DFT results

At the DFT (r2SCAN) level, La$_3$Rh$_3$Te$_4$ [I$\bar{4}$3d] shows a plasma energy of 1.15 eV, an rms Fermi velocity ⟨v_F²⟩^(1/2) of 1.00 ×10⁵ m/s and a figure of merit ρ$_{0λ}$ of 41.4 ×10⁻¹⁶ Ω m².
At the DFT (r2SCAN) level, Zr$_6$FeP$_2$ [P$\bar{6}$2m] shows a plasma energy of 2.19 eV, an rms Fermi velocity ⟨v_F²⟩^(1/2) of 2.31 ×10⁵ m/s, a figure of merit ρ$_{0λ}$ of 25.2 ×10⁻¹⁶ Ω m², a minimum plasma frequency of 1.67 eV, a largest principal plasma frequency of 2.97 eV and a resistivity–mean free path product along the best axis of 14.9 ×10⁻¹⁶ Ω m².
According to DFT (r2SCAN), LaYCo2 [Pmc21] has a plasma energy of 1.36 eV, an rms Fermi velocity ⟨v_F²⟩^(1/2) of 1.96 ×10⁵ m/s, a figure of merit ρ$_{0λ}$ of 58.3 ×10⁻¹⁶ Ω m², a minimum plasma frequency of 1.23 eV, a largest principal plasma frequency of 1.58 eV and a resistivity–mean free path product along the best axis of 45.2 ×10⁻¹⁶ Ω m².
At the DFT (r2SCAN) level, Sr$_5$Au$_3$ [I4/mcm] shows a plasma energy of 2.25 eV, an rms Fermi velocity ⟨v_F²⟩^(1/2) of 3.44 ×10⁵ m/s, a figure of merit ρ$_{0λ}$ of 36.3 ×10⁻¹⁶ Ω m², a minimum plasma frequency of 2.08 eV, a largest principal plasma frequency of 2.33 eV and a resistivity–mean free path product along the best axis of 34.0 ×10⁻¹⁶ Ω m².
At the DFT (r2SCAN) level, Ba3In7Ga4 [C2/m] shows a plasma energy of 3.75 eV, an rms Fermi velocity ⟨v_F²⟩^(1/2) of 6.13 ×10⁵ m/s, a figure of merit ρ$_{0λ}$ of 23.2 ×10⁻¹⁶ Ω m², a minimum plasma frequency of 3.11 eV, a largest principal plasma frequency of 4.17 eV and a resistivity–mean free path product along the best axis of 20.4 ×10⁻¹⁶ Ω m².
At the DFT (r2SCAN) level, Ba$_2$AgSn$_6$ [P$\bar{3}$m1] shows a plasma energy of 4.25 eV, an rms Fermi velocity ⟨v_F²⟩^(1/2) of 7.13 ×10⁵ m/s, a figure of merit ρ$_{0λ}$ of 21.3 ×10⁻¹⁶ Ω m², a minimum plasma frequency of 2.80 eV, a largest principal plasma frequency of 4.81 eV and a resistivity–mean free path product along the best axis of 16.7 ×10⁻¹⁶ Ω m².
At the DFT (r2SCAN) level, Ag$_5$Zn [Cm] shows a plasma energy of 7.77 eV, an rms Fermi velocity ⟨v_F²⟩^(1/2) of 12.3 ×10⁵ m/s, a figure of merit ρ$_{0λ}$ of 10.5 ×10⁻¹⁶ Ω m², a minimum plasma frequency of 7.56 eV, a largest principal plasma frequency of 8.06 eV and a resistivity–mean free path product along the best axis of 10.3 ×10⁻¹⁶ Ω m².
At the DFT (r2SCAN) level, Sc$_7$C$_2$Sb$_3$ [Cmmm] shows a plasma energy of 2.52 eV, an rms Fermi velocity ⟨v_F²⟩^(1/2) of 3.34 ×10⁵ m/s, a figure of merit ρ$_{0λ}$ of 26.7 ×10⁻¹⁶ Ω m², a minimum plasma frequency of 1.42 eV, a largest principal plasma frequency of 2.99 eV and a resistivity–mean free path product along the best axis of 18.7 ×10⁻¹⁶ Ω m².
According to DFT (r2SCAN), Zr$_6$P$_2$O [C2/m] has a plasma energy of 2.81 eV, an rms Fermi velocity ⟨v_F²⟩^(1/2) of 3.24 ×10⁵ m/s, a figure of merit ρ$_{0λ}$ of 21.6 ×10⁻¹⁶ Ω m², a minimum plasma frequency of 1.93 eV, a largest principal plasma frequency of 3.20 eV and a resistivity–mean free path product along the best axis of 17.2 ×10⁻¹⁶ Ω m².
According to DFT (r2SCAN), Zr$_3$TiIn$_2$ [Cmmm] has a plasma energy of 2.24 eV, an rms Fermi velocity ⟨v_F²⟩^(1/2) of 2.34 ×10⁵ m/s, a figure of merit ρ$_{0λ}$ of 24.9 ×10⁻¹⁶ Ω m², a minimum plasma frequency of 1.98 eV, a largest principal plasma frequency of 2.44 eV and a resistivity–mean free path product along the best axis of 21.7 ×10⁻¹⁶ Ω m².
At the DFT (r2SCAN) level, Ca$_3$Ni$_7$B$_2$ [R$\bar{3}$m] shows a plasma energy of 2.22 eV, an rms Fermi velocity ⟨v_F²⟩^(1/2) of 3.44 ×10⁵ m/s, a figure of merit ρ$_{0λ}$ of 36.6 ×10⁻¹⁶ Ω m², a minimum plasma frequency of 1.81 eV, a largest principal plasma frequency of 2.87 eV and a resistivity–mean free path product along the best axis of 23.6 ×10⁻¹⁶ Ω m².
At the DFT (r2SCAN) level, Ba$_3$Ga$_2$Sn$_4$ [C2/m] shows a plasma energy of 2.93 eV, an rms Fermi velocity ⟨v_F²⟩^(1/2) of 4.67 ×10⁵ m/s, a figure of merit ρ$_{0λ}$ of 28.1 ×10⁻¹⁶ Ω m², a minimum plasma frequency of 2.56 eV, a largest principal plasma frequency of 3.14 eV and a resistivity–mean free path product along the best axis of 24.9 ×10⁻¹⁶ Ω m².
At the DFT (r2SCAN) level, RhPdAl$_2$ [P4/mmm] shows a plasma energy of 5.61 eV, an rms Fermi velocity ⟨v_F²⟩^(1/2) of 8.12 ×10⁵ m/s, a figure of merit ρ$_{0λ}$ of 13.7 ×10⁻¹⁶ Ω m², a minimum plasma frequency of 4.71 eV, a largest principal plasma frequency of 7.08 eV and a resistivity–mean free path product along the best axis of 9.40 ×10⁻¹⁶ Ω m².
According to DFT (r2SCAN), TiPt$_9$Al$_2$ [P4/mmm] has a plasma energy of 3.74 eV, an rms Fermi velocity ⟨v_F²⟩^(1/2) of 3.84 ×10⁵ m/s, a figure of merit ρ$_{0λ}$ of 14.8 ×10⁻¹⁶ Ω m², a minimum plasma frequency of 3.72 eV, a largest principal plasma frequency of 3.79 eV and a resistivity–mean free path product along the best axis of 14.7 ×10⁻¹⁶ Ω m².
According to r2SCAN+rVV10, Rh$_2$Bi$_5$ [C2/c] has a plasma energy of 3.24 eV, an rms Fermi velocity ⟨v_F²⟩^(1/2) of 4.39 ×10⁵ m/s, a figure of merit ρ$_{0λ}$ of 22.4 ×10⁻¹⁶ Ω m², a minimum plasma frequency of 2.78 eV, a largest principal plasma frequency of 3.85 eV and a resistivity–mean free path product along the best axis of 16.6 ×10⁻¹⁶ Ω m².
At the DFT (r2SCAN) level, Ca$_3$AgZn [P2$_1$/m] shows a plasma energy of 3.48 eV, an rms Fermi velocity ⟨v_F²⟩^(1/2) of 4.65 ×10⁵ m/s, a figure of merit ρ$_{0λ}$ of 20.2 ×10⁻¹⁶ Ω m², a minimum plasma frequency of 2.88 eV, a largest principal plasma frequency of 4.26 eV and a resistivity–mean free path product along the best axis of 14.5 ×10⁻¹⁶ Ω m².
At the DFT (r2SCAN) level, La$_2$CuZn$_7$ [P$\bar{4}$m2] shows a plasma energy of 4.43 eV, an rms Fermi velocity ⟨v_F²⟩^(1/2) of 5.07 ×10⁵ m/s, a figure of merit ρ$_{0λ}$ of 13.8 ×10⁻¹⁶ Ω m², a minimum plasma frequency of 3.77 eV, a largest principal plasma frequency of 4.73 eV and a resistivity–mean free path product along the best axis of 11.8 ×10⁻¹⁶ Ω m².
According to DFT (r2SCAN), Ni$_5$Zn$_2$GaB$_2$ [P4/mbm] has a plasma energy of 3.84 eV, an rms Fermi velocity ⟨v_F²⟩^(1/2) of 3.87 ×10⁵ m/s, a figure of merit ρ$_{0λ}$ of 14.0 ×10⁻¹⁶ Ω m², a minimum plasma frequency of 3.04 eV, a largest principal plasma frequency of 5.06 eV and a resistivity–mean free path product along the best axis of 8.86 ×10⁻¹⁶ Ω m².
At the DFT (r2SCAN) level, IrInSn [F$\bar{4}$3m] shows a plasma energy of 7.07 eV, an rms Fermi velocity ⟨v_F²⟩^(1/2) of 9.06 ×10⁵ m/s and a figure of merit ρ$_{0λ}$ of 9.22 ×10⁻¹⁶ Ω m².
At the DFT (r2SCAN) level, ScMgB$_4$ [Immm] shows a plasma energy of 3.50 eV, an rms Fermi velocity ⟨v_F²⟩^(1/2) of 5.17 ×10⁵ m/s, a figure of merit ρ$_{0λ}$ of 23.6 ×10⁻¹⁶ Ω m², a minimum plasma frequency of 2.54 eV, a largest principal plasma frequency of 4.72 eV and a resistivity–mean free path product along the best axis of 13.9 ×10⁻¹⁶ Ω m².
At the r2SCAN+rVV10 level, Ba3Sr2Au4Zn2 [P-3m1] shows a plasma energy of 2.76 eV, an rms Fermi velocity ⟨v_F²⟩^(1/2) of 3.97 ×10⁵ m/s, a figure of merit ρ$_{0λ}$ of 29.5 ×10⁻¹⁶ Ω m², a minimum plasma frequency of 2.17 eV, a largest principal plasma frequency of 3.01 eV and a resistivity–mean free path product along the best axis of 26.6 ×10⁻¹⁶ Ω m².
According to DFT (r2SCAN), Sr$_5$Pd$_2$Ag [I4/mcm] has a plasma energy of 2.43 eV, an rms Fermi velocity ⟨v_F²⟩^(1/2) of 3.23 ×10⁵ m/s, a figure of merit ρ$_{0λ}$ of 29.1 ×10⁻¹⁶ Ω m², a minimum plasma frequency of 2.25 eV, a largest principal plasma frequency of 2.74 eV and a resistivity–mean free path product along the best axis of 22.8 ×10⁻¹⁶ Ω m².
At the DFT (r2SCAN) level, Sr$_3$Pd$_4$Sn$_7$ [C2/m] shows a plasma energy of 3.62 eV, an rms Fermi velocity ⟨v_F²⟩^(1/2) of 5.30 ×10⁵ m/s, a figure of merit ρ$_{0λ}$ of 21.3 ×10⁻¹⁶ Ω m², a minimum plasma frequency of 3.19 eV, a largest principal plasma frequency of 4.20 eV and a resistivity–mean free path product along the best axis of 16.0 ×10⁻¹⁶ Ω m².
According to DFT (r2SCAN), ZrTi$_3$Rh$_6$ [P2$_1$/m] has a plasma energy of 2.59 eV, an rms Fermi velocity ⟨v_F²⟩^(1/2) of 2.62 ×10⁵ m/s, a figure of merit ρ$_{0λ}$ of 21.0 ×10⁻¹⁶ Ω m², a minimum plasma frequency of 2.44 eV, a largest principal plasma frequency of 2.70 eV and a resistivity–mean free path product along the best axis of 18.9 ×10⁻¹⁶ Ω m².
According to DFT (r2SCAN), La$_4$Cu$_3$Zn [Pmm2] has a plasma energy of 3.13 eV, an rms Fermi velocity ⟨v_F²⟩^(1/2) of 3.20 ×10⁵ m/s, a figure of merit ρ$_{0λ}$ of 17.3 ×10⁻¹⁶ Ω m², a minimum plasma frequency of 2.83 eV, a largest principal plasma frequency of 3.45 eV and a resistivity–mean free path product along the best axis of 15.0 ×10⁻¹⁶ Ω m².
According to DFT (r2SCAN), NbIr5 [Cmmm] has a plasma energy of 5.58 eV, an rms Fermi velocity ⟨v_F²⟩^(1/2) of 5.56 ×10⁵ m/s, a figure of merit ρ$_{0λ}$ of 9.52 ×10⁻¹⁶ Ω m², a minimum plasma frequency of 4.22 eV, a largest principal plasma frequency of 6.49 eV and a resistivity–mean free path product along the best axis of 7.31 ×10⁻¹⁶ Ω m².
At the DFT (r2SCAN) level, TiIrZn$_3$ [P2$_1$/m] shows a plasma energy of 3.67 eV, an rms Fermi velocity ⟨v_F²⟩^(1/2) of 4.79 ×10⁵ m/s, a figure of merit ρ$_{0λ}$ of 18.7 ×10⁻¹⁶ Ω m², a minimum plasma frequency of 3.52 eV, a largest principal plasma frequency of 3.81 eV and a resistivity–mean free path product along the best axis of 16.4 ×10⁻¹⁶ Ω m².
At the DFT (r2SCAN) level, TaNb$_2$B$_6$ [P6/mmm] shows a plasma energy of 8.30 eV, an rms Fermi velocity ⟨v_F²⟩^(1/2) of 8.63 ×10⁵ m/s, a figure of merit ρ$_{0λ}$ of 6.46 ×10⁻¹⁶ Ω m², a minimum plasma frequency of 8.21 eV, a largest principal plasma frequency of 8.48 eV and a resistivity–mean free path product along the best axis of 6.35 ×10⁻¹⁶ Ω m².
According to DFT (r2SCAN), SrCaSi$_2$ [Pmc2$_1$] has a plasma energy of 2.05 eV, an rms Fermi velocity ⟨v_F²⟩^(1/2) of 3.72 ×10⁵ m/s, a figure of merit ρ$_{0λ}$ of 49.8 ×10⁻¹⁶ Ω m², a minimum plasma frequency of 1.57 eV, a largest principal plasma frequency of 2.50 eV and a resistivity–mean free path product along the best axis of 34.4 ×10⁻¹⁶ Ω m².
At the DFT (r2SCAN) level, LiScPd$_2$ [P4/mmm] shows a plasma energy of 5.15 eV, an rms Fermi velocity ⟨v_F²⟩^(1/2) of 7.04 ×10⁵ m/s, a figure of merit ρ$_{0λ}$ of 14.0 ×10⁻¹⁶ Ω m², a minimum plasma frequency of 4.85 eV, a largest principal plasma frequency of 5.72 eV and a resistivity–mean free path product along the best axis of 10.8 ×10⁻¹⁶ Ω m².
At the DFT (r2SCAN) level, Pd3Ga7 [Im-3m] shows a plasma energy of 5.13 eV, an rms Fermi velocity ⟨v_F²⟩^(1/2) of 9.24 ×10⁵ m/s and a figure of merit ρ$_{0λ}$ of 17.8 ×10⁻¹⁶ Ω m².
At the DFT (r2SCAN) level, LaCu4AsP2 [P4/nmm] shows a plasma energy of 2.93 eV, an rms Fermi velocity ⟨v_F²⟩^(1/2) of 5.86 ×10⁵ m/s, a figure of merit ρ$_{0λ}$ of 35.0 ×10⁻¹⁶ Ω m², a minimum plasma frequency of 2.64 eV, a largest principal plasma frequency of 3.07 eV and a resistivity–mean free path product along the best axis of 33.0 ×10⁻¹⁶ Ω m².